| Crystal | Symmetry | Case | Theory | Remark | Result | measured |
|---|---|---|---|---|---|---|
| NbVO2(AsO4)2 | P4/n | - | r2SCAN+D4 | - | energy of formation -2.01 eV/atom | - |
| NiPtBe2 | Fm-3m | - | DFT (r2SCAN) | - | energy of formation -0.65 eV/atom | - |
| FeTi2VO6 | P1, #1 | (100) face, on: cation | r2SCAN+U | with the H2O split | adsorption energy of H2O on a metal or metalloid ion -1.46 eV; adsorption energy of CO on a metal or metalloid ion less that of H2O 0.36 eV | - |
| Tl2Ru2O7 | Fd-3m, #227 | - | DFT (r2SCAN) | - | shear modulus 82 GPa; Young's modulus 212 GPa | - |
| Ac10N9H | P4/m | - | r2SCAN+rVV10 | - | energy of formation -1.28 eV/atom | - |
| PbGeO4 | I41/a, #88 | - | r2SCAN+rVV10 | - | volume 11.2 Å³/atom | - |
| Ba7Ta6O21 | R-3m, #166 | - | DFT (r2SCAN) | - | bulk modulus 142 GPa | - |
| B8SbAs7 | F-43m, #216 | interstitial H (H_i) | the study of a defect (r2SCAN, against HSE06's band edges) | - | defect's formation energy in mid-gap, under the growth that favours it 2.74 eV | - |
| Ca3La2Ni7 | P-3m1 | - | r2SCAN+rVV10 | - | volume 17.2 Å³/atom | - |
| KY3Si4 | Pmmn | - | DFT (r2SCAN) | - | shear modulus 38 GPa; Young's modulus 89 GPa | - |
| CuGaGeS4 | I-4, #82 | - | hybrid DFT (HSE06) | - | volume 20.4 Å³/atom | - |
| strontium pyroniobate (Sr2Nb2O7) | P41212, #92 | - | hybrid DFT (HSE06) | - | calculated band gap 2.32 eV | Sr2Nb2O7 (phase not stated): band gap = 3.9 eV (indirect, with tail to 3.4 eV, photoelectrolysis quantum efficiency) |
| Tl4BaV2O8 | R-3m | - | DFT (r2SCAN) | - | density 6.94 g/cm³; cohesive energy 4.94 eV/atom | - |
| Ta3V2BeSi3 | P63/mcm, #193 | - | DFT (r2SCAN) | - | shear modulus 138 GPa; Young's modulus 341 GPa | - |
| Cs2AcF5 | Cmcm, #63 | - | PBE0 | - | net moment 0.00 μB/atom | - |
| SrYScO4 | Pnma, #62 | - | a fit to the RPA's screening (on r2SCAN's bands) | - | inverse range of the screening 1.43 Å⁻¹ | - |
| RuGe20Te2 | P-3m1, #164 | - | r2SCAN+rVV10 | - | bulk modulus 75 GPa | - |
| CsAu3Ga4 | P4/mmm, #123 | - | r2SCAN+rVV10 | - | energy of formation -0.21 eV/atom | - |
| Ag2Au3Sc5O10 | C2/m, #12 | - | hybrid DFT (HSE06) | - | calculated least direct gap 3.34 eV; calculated band gap with spin-orbit coupling 2.95 eV | - |
| Ir3PtP2 | I41md, #109 | - | DFT-PBEsol | - | volume 14.3 Å³/atom | - |
| NaLa2Th2Pa | P-3m1, #164 | - | DFT (r2SCAN) | - | shear modulus 16 GPa; Young's modulus 42 GPa | - |
| HgGa2SnAsP3 | Cm | - | r2SCAN+rVV10 | - | volume 23.1 Å³/atom | - |
| Mg32TeSe25S6 | P-6m2, #187 | - | DFT (r2SCAN) | - | volume 20.2 Å³/atom | - |
| MoCr2C2 | Cmcm | - | DFT (r2SCAN) | - | energy of formation 0.07 eV/atom | - |